Task: estimate the r2SCAN result for Cu4AlGa in Pmmm, #47.
Answer: volume 12.4 A^3/atom